When N on O's site next to Zr on Al's site in alpha-Al2O3 (R-3c) (in its lowest form at each charge) is calculated with HSE06 hybrid DFT (remark: not checked against measurements), the lowest principal elastic dipole moment at charge 0 (positive sign: defect expands the lattice) is 16.5 eV, the intermediate principal elastic dipole component, charge 0 (sign convention: positive = expansive) is 20.9 eV and the elastic dipole tensor, max. principal value (q = 0, > 0 for expansion) is 21.6 eV. We ran HSE06 hybrid DFT on Ti on Si's site next to interstitial C in 4H-SiC (P63mc) (in its lowest form at each charge) (remark: not checked against measurements) and found that its lowest principal elastic dipole moment at charge +2 and EF = Ev (positive sign: defect expands the lattice) is 1.1 eV, its intermediate principal component of the defect elastic dipole in charge state +2, Fermi energy at the valence-band maximum, positive for a defect that expands the host is 27.6 eV and its largest principal elastic dipole component, q = +2, Fermi level referenced to and set at the VBM (positive sign for lattice dilation) is 33.9 eV. When a La atom occupying a Hf lattice site adjacent to a Mg atom occupying a Hf lattice site (La_Hf–Mg_Hf) in ferroelectric orthorhombic hafnium dioxide (lowest-energy configuration for each charge state) is calculated with HSE06 hybrid DFT (remark: not checked against measurements), the lowest principal elastic dipole moment at charge -1 and EF = Ev (positive sign: defect expands the lattice) is 9.3 eV, the intermediate principal component of the defect elastic dipole in charge state -1, Fermi energy at the valence-band maximum, positive for a defect that expands the host is 18.3 eV and the largest principal elastic dipole component, q = -1, Fermi level referenced to and set at the VBM (positive sign for lattice dilation) is 22.3 eV. When a Ca atom occupying a Ga lattice site adjacent to a F atom occupying an O lattice site (Ca_Ga–F_O) in β-gallia (lowest-energy configuration for each charge state) is calculated with HSEsol (remark: not checked against measurements), the lowest principal elastic dipole moment at charge 0 (positive sign: defect expands the lattice) is 12.5 eV, the intermediate principal elastic dipole component, charge 0 (sign convention: positive = expansive) is 14.0 eV and the elastic dipole tensor, max. principal value (q = 0, > 0 for expansion) is 17.4 eV. When a S atom occupying a N lattice site adjacent to a Zr atom occupying an Al lattice site (S_N–Zr_Al) in 2H-aluminium nitride (lowest-energy configuration for each charge state) is calculated with HSE06 hybrid DFT (remark: not checked against measurements), the lowest principal elastic dipole moment at charge -1 and EF = Ev (positive sign: defect expands the lattice) is 25.6 eV, the intermediate principal component of the defect elastic dipole in charge state -1, Fermi energy at the valence-band maximum, positive for a defect that expands the host is 31.6 eV and the largest principal elastic dipole component, q = -1, Fermi level referenced to and set at the VBM (positive sign for lattice dilation) is 34.4 eV. We ran DD-r2SCAN on Zr on Si's site next to Zr on Si's site in α-quartz SiO2 (P3221) (in its lowest form at each charge) (remark: the supercell may bias an open shell's anisotropy; depends on the cell's size; not checked against measurements) and found that its lowest principal elastic dipole moment at charge +1 and EF = Ev (positive sign: defect expands the lattice) is -5.6 eV, its intermediate principal component of the defect elastic dipole in charge state +1, Fermi energy at the valence-band maximum, positive for a defect that expands the host is 3.6 eV and its largest principal elastic dipole component, q = +1, Fermi level referenced to and set at the VBM (positive sign for lattice dilation) is 14.9 eV. We ran HSE06 hybrid DFT on N on Si's site next to Pt on Si's site in diamond cubic Si (Fd-3m) (in its lowest form at each charge) and found that its lowest principal elastic dipole moment at charge +1 and EF = Ev (positive sign: defect expands the lattice) is -24.8 eV, its intermediate principal component of the defect elastic dipole in charge state +1, Fermi energy at the valence-band maximum, positive for a defect that expands the host is -24.8 eV and its largest principal elastic dipole component, q = +1, Fermi level referenced to and set at the VBM (positive sign for lattice dilation) is -2.0 eV. We ran HSEsol on a C atom occupying an As lattice site adjacent to a Ga-on-As antisite defect (C_As–Ga_As) in zinc-blende gallium(III) arsenide (lowest-energy configuration for each charge state) (remark: the spin is unsure) and found that its lowest principal elastic dipole moment at charge -1 and EF = Ev (positive sign: defect expands the lattice) is -16.2 eV, its intermediate principal component of the defect elastic dipole in charge state -1, Fermi energy at the valence-band maximum, positive for a defect that expands the host is -7.9 eV and its largest principal elastic dipole component, q = -1, Fermi level referenced to and set at the VBM (positive sign for lattice dilation) is -4.6 eV. When a Cu atom occupying a Zn lattice site adjacent to a Si atom occupying a Zn lattice site (Cu_Zn–Si_Zn) in zincite (zinc(II) oxide) (lowest-energy configuration for each charge state) is calculated with HSEsol (remark: not checked against measurements), the lowest principal elastic dipole moment at charge +2 and EF = Ev (positive sign: defect expands the lattice) is -2.2 eV, the intermediate principal component of the defect elastic dipole in charge state +2, Fermi energy at the valence-band maximum, positive for a defect that expands the host is 2.4 eV and the largest principal elastic dipole component, q = +2, Fermi level referenced to and set at the VBM (positive sign for lattice dilation) is 3.9 eV.